{"formula": "Ba3In(BO3)3", "sg": "R-3", "case": "(11-20) surface, ending in half a plane of Ba2O2 over Ba, from the bulk band edges", "xc": "HSE", "ionization energy [eV]": 4.56}
{"formula": "MgZnSe2", "sg": "P-4m2", "case": "(1 1 2) surface, top layer MgZnSe2, then MgZnSe2, from the bulk band edges", "xc": "HSE", "ionization energy [eV]": 6.59}